Formula  Space group  System  Theory  Remark  Calculated band gap [eV]  experiment
La4Si3GeO14  Pm, No. 6  lattice parameters set to Y4Si3GeO14 values  DD-r²SCANH  -  7.88  -
NbRuP  F-43m, No. 216  -  AK13  -  0.42  -
AlB2-type ZrB2  P6/mmm, No. 191  -  HISS+SOC  -  0.00  -
Sc2PSb  P4/mmm, No. 123  -  LDA (VWN)  -  0.00  -
Nb2S5  C2/c, No. 15  -  SCAN  -  0.00  -
AgVO3  Cm, No. 8  -  B3PW91  -  3.52  -
LaPO3  R3m  -  PBEsol  -  3.39  -
NiCuAl2  Fm-3m  -  PBEsol  -  0.00  -
BaMgAu  P4/nmm, No. 129  -  HISS  doubtful: it relaxed to a cell whose proportions differ from the given one's by over 8%  0.00  -
Mg4ZnS5  R3m, No. 160  -  HSE06  -  3.89  -
Ba2AuIn3  Cm  at 4 GPa  r²SCAN+SOC  -  0.00  -
Cs3RbS2  P-4m2  at 1.5 GPa  PBE0-1/3  -  4.20  -
Fe2RhAu  C2/m, No. 12  -  MS-B86bl  -  0.00  -
Ti3Zr  P-6m2, No. 187  lattice parameters set to Sc3Zr values  HISS+SOC  -  0.00  unstrained Ti0.75Zr0.25 (alloy, α (hcp), P63/mmc): band gap = 0 eV (a metal, no gap)
cubic Laves phase NbCr2  -  ε_[001] = -0.8%, uniaxial  HISS+SOC  -  0.00  -
RbCa2Cl5  Immm  at 6 GPa  r2SCAN  -  4.89  -